Simulation summary

[optB86b-vdW] In2Ga2AsSb3 in P3m1, Te substituting for As, 1 in 4 (remark: doubtful): net spin magnetic moment per cell = 0.002 Bohr magnetons, largest single-site spin moment (m_max) = 0.000 Bohr magnetons
[TASK] AgK2Sb in Cmcm, No. 63, substitutional selenium on the antimony site, dopant: Se, 12.5% (remark: doubtful): net spin magnetic moment per cell = 1 Bohr magnetons
[DFT-PBEsol] zero-dimensional perovskite Br6Cs4Pb, substitutional gold on the lead site, site fraction 1/4: net spin magnetic moment per cell = 1 Bohr magnetons, largest single-site spin moment (m_max) = 0.368 Bohr magnetons
[DFT-HSE06] Co3O6Te in R3, No. 146, substitutional lithium on the cobalt site (site 3 of 3), site fraction 1/12 (remark: not the ground state): net spin magnetic moment per cell = 32.03 Bohr magnetons, largest single-site spin moment (m_max) = 2.653 Bohr magnetons